DFT results

crystal	symmetry	case	functional	remark	result
alpha-MoSi2	I4/mmm	(001) surface, 7.9 Å film	DFT (PBE)	-	near-Fermi-level density of states (DOS, window half-width ≈ 0.2 eV) 0.512 states/eV per atom
Ni3Al4	C2/m, no. 12	(001) face, slab thickness = 13.5 Å	DFT (PBEsol)	-	near-Fermi-level density of states (DOS, window half-width ≈ 0.2 eV) 0.535 states/eV per atom
Hf3MoC4	R-3m	neutral Mo-on-Hf antisite (site 1 of 2), 32-atom cell, from the pure elements	DFT (PBEsol)	-	formation energy E_f 2.22 eV
GeSb2S2Te2	-	point defect Te_{S}^{×} (3-fold site) in a sheet, periodic cell with 28 atoms	PBE+D3(BJ)	doubtful	electron affinity 4.93 eV
WNb	Cmmm, no. 65	(010) face, slab thickness = 4.6 Å	DFT (r2SCAN)	-	calculated VBM–CBM gap 0.00 eV
InGa2N3	Cm, no. 8	-	PBE+D3(BJ)	-	calculated VBM–CBM gap 0.62 eV
K2S (potassium sulphide)	Fm-3m, no. 225	(111) face, slab thickness = 12.9 Å	HSEsol	-	calculated direct band gap 3.025 eV
Si3N4 (silicon nitride)	-	thin (0001)-oriented layer, roughly 7 Å in thickness, outermost N sites occupied by Sb	HSE06@PBE	-	calculated direct band gap 2.355 eV